Within r²SCAN, Sn$_{2}$ScSr$_{2}$ in P4/mbm, no. 127 is found to have a calculated min. direct gap of 0.36 eV.